First-principles data

Calculations on tetragonal AgCu2 (101) [I4/mmm, No. 139] (slab thickness = 10.6 Å) with BEEF-vdW yield a work function Φ of 4.59 eV. With SOGGA, we obtain for a thin (101)-oriented layer of CaLa2O2 (roughly 12 angstroms thick, using the ordered phase's crystallographic axes) a work function Φ of 2.11 eV. With HSE12s, we obtain for monoclinic Hf2RuAu6 (001) [C2/m, No. 12] (slab thickness = 12.4 Å) a work function Φ of 4.50 eV. With r2SCAN, we obtain for the (0001) surface of TiAl [R-3m] (9.1 Å film) a work function Φ of 4.42 eV. With HSE06, we obtain for a thin (11-20)-oriented layer of MgZnIn (roughly 9 Å in thickness, outermost In sites occupied by Sn) a work function Φ of 4.23 eV. Calculations on tetragonal Hf2Ti2BiSb (100) [I4mm, No. 107] (slab thickness = 4.0 Å) with PBEsol yield a work function Φ of 3.75 eV. Calculations on a thin (110)-oriented layer of TiTaMn (roughly 11 Å in thickness, outermost Mn sites occupied by Hf) with PBEsol yield a work function Φ of 4.25 eV. With HISS, we obtain for a thin (110)-oriented layer of Ir2ZnAl (roughly 13 Å in thickness, outermost Ir sites occupied by Sc) a work function Φ of 2.84 eV.